{"formula": "Ba1 Cd1 F4", "sg": "Cmc21, #36", "xc": "PBEsol", "remark": "without LO-TO splitting", "top optical phonon [cm⁻¹]": 425}
{"formula": "Cl1 Li1 O4", "sg": "I-42m, #121", "xc": "LDA", "remark": "without LO-TO splitting", "top optical phonon [cm⁻¹]": 1052}
{"formula": "Ag1 Ga2 Zr1", "sg": "P4/mmm, #123", "case": "under 1.5 GPa pressure", "xc": "PBEsol", "remark": "without LO-TO splitting", "top optical phonon [cm⁻¹]": 230}
{"formula": "sulfur", "sg": "Cmcm, #63", "case": "under 6 GPa pressure", "xc": "LDA", "remark": "without LO-TO splitting", "top optical phonon [cm⁻¹]": 698, "experiment": "S (orthorhombic (rhombic), Fddd) at ambient pressure: highest zone-centre phonon = 473 cm⁻¹ (polycrystal, 300 K, Raman-active Ag internal mode, Raman scattering)"}
{"formula": "Ag2 In1 Zn1", "sg": "R3m, #160", "xc": "PET-MAD-S 1.6 (machine-learned potential)", "remark": "without LO-TO splitting", "top optical phonon [cm⁻¹]": 175}
{"formula": "Cd1 K1 Na1 Te2", "sg": "I-4m2, #119", "xc": "PET-OMAD-S (machine-learned potential)", "remark": "without LO-TO splitting", "top optical phonon [cm⁻¹]": 211}
{"formula": "ditantalum silicide", "sg": "P-3m1, #164", "case": "-3% biaxial strain parallel to (10-10)", "xc": "rVV10", "remark": "without LO-TO splitting", "top optical phonon [cm⁻¹]": 424}
{"formula": "As2 Ba1 Cu2 Sr1", "sg": "P-3m1, #164", "xc": "MACE-MPA-0 (machine-learned potential)", "remark": "without LO-TO splitting", "top optical phonon [cm⁻¹]": 172}
{"formula": "Hf1 S6 Ti2", "sg": "P-31m, #162", "case": "-1.5% biaxial (0001) strain at constant perpendicular cell length", "xc": "vdW-DF-cx", "remark": "without LO-TO splitting", "top optical phonon [cm⁻¹]": 362}
{"formula": "Nb1 Ti1 V1 W1", "sg": "F-43m, #216", "case": "-1.5% biaxial strain parallel to (001)", "xc": "HSE06", "remark": "without LO-TO splitting", "top optical phonon [cm⁻¹]": 235}
{"formula": "Al1 Rh1 Zn2", "sg": "I-4m2, #119", "xc": "PBEsol", "remark": "without LO-TO splitting", "top optical phonon [cm⁻¹]": 298}
{"formula": "zirconium triselenide", "sg": "P21/m, #11", "case": "+1.5% biaxial strain parallel to (001)", "xc": "rVV10", "remark": "without LO-TO splitting", "top optical phonon [cm⁻¹]": 275, "experiment": "unstrained ZrSe3 (P21/m): highest zone-centre phonon = 302 cm⁻¹ (298 K, Ag mode, Raman)"}
{"formula": "SrMg2Se3", "sg": "Immm", "case": "on the lattice of CaMg2Se3", "xc": "SG4", "remark": "without LO-TO splitting", "top optical phonon [cm⁻¹]": 267}
{"formula": "Mg6 Sc1 Y1", "sg": "P4/mmm, #123", "xc": "PBEsol", "remark": "without LO-TO splitting", "top optical phonon [cm⁻¹]": 244}
{"formula": "As5 Ga7 P2", "sg": "R3m, #160", "xc": "PBEsol", "remark": "without LO-TO splitting", "top optical phonon [cm⁻¹]": 366}
{"formula": "Al1 Fe1 Mn1 Mo1", "sg": "P4mm, #99", "xc": "HSE06", "remark": "without LO-TO splitting", "top optical phonon [cm⁻¹]": 397}
{"formula": "ordered Mg1.75Zn0.25Sn", "sg": "P-43m, #215", "case": "at the lattice parameters of Mg7ZnGe4", "xc": "r2SCAN", "remark": "without LO-TO splitting", "top optical phonon [cm⁻¹]": 349}
{"formula": "Au1 Nb2 Pt1", "sg": "Cmmm, #65", "xc": "PBEsol", "remark": "without LO-TO splitting", "top optical phonon [cm⁻¹]": 233}
{"formula": "Pb2SrS3", "sg": "P-3m1", "xc": "PBEsol", "remark": "without LO-TO splitting", "top optical phonon [cm⁻¹]": 244}
{"formula": "Be1 Ca1 Te3 Zn1", "sg": "P3m1, #156", "xc": "PBEsol", "remark": "without LO-TO splitting", "top optical phonon [cm⁻¹]": 448}
{"formula": "C4 Nb1 Si2 Ta1", "sg": "P3m1, #156", "xc": "PET-OMAD-S (machine-learned potential)", "remark": "without LO-TO splitting", "top optical phonon [cm⁻¹]": 797}
{"formula": "PtTe2", "sg": "P-3m1", "case": "+0.75% shear strain between [1-100] and [11-20]", "xc": "HSEsol", "remark": "without LO-TO splitting", "top optical phonon [cm⁻¹]": 182}
{"formula": "Mo1 S2 Sn1 Te2", "sg": "C2, #5", "xc": "PET-OMat-S (machine-learned potential)", "remark": "without LO-TO splitting", "top optical phonon [cm⁻¹]": 455}
{"formula": "ordered Ge0.75Sn0.25", "sg": "P-6m2, #187", "xc": "r2SCAN", "remark": "without LO-TO splitting", "top optical phonon [cm⁻¹]": 276}
{"formula": "La1 Lu1 O6 Y2", "sg": "Pm, #6", "case": "-1% axial strain in the [100] direction", "xc": "r2SCAN", "remark": "without LO-TO splitting", "top optical phonon [cm⁻¹]": 585}
{"formula": "F5 Mo1 Na2 O1", "sg": "I4mm, #107", "xc": "BEEF-vdW", "remark": "without LO-TO splitting", "top optical phonon [cm⁻¹]": 924}
{"formula": "sinoite (disilicon dinitride oxide)", "case": "-0.8% biaxial strain parallel to (100)", "xc": "r2SCAN", "remark": "without LO-TO splitting", "top optical phonon [cm⁻¹]": 1079}
{"formula": "Ni3 Sn1", "sg": "I4/mmm, #139", "case": "-3% biaxial (110) strain at constant perpendicular cell length", "xc": "PET-MAD-S 1.6 (machine-learned potential)", "remark": "without LO-TO splitting", "top optical phonon [cm⁻¹]": 297}
{"formula": "vanadium nitride", "sg": "P-62m, #189", "xc": "SevenNet-0 (machine-learned potential)", "remark": "without LO-TO splitting", "top optical phonon [cm⁻¹]": 570}
{"formula": "Cl3 Si1", "sg": "R-3, #148", "case": "under 4 GPa pressure", "xc": "r²SCAN+D3(BJ)", "remark": "without LO-TO splitting", "top optical phonon [cm⁻¹]": 648}
{"formula": "As1 Au1 Si1", "sg": "R3m, #160", "case": "+3% axial strain along [11-20] at fixed cross-section", "xc": "PBEsol", "remark": "without LO-TO splitting", "top optical phonon [cm⁻¹]": 474}
{"formula": "Pt1 W2", "sg": "I4/mcm, #140", "xc": "PBEsol", "remark": "without LO-TO splitting", "top optical phonon [cm⁻¹]": 281}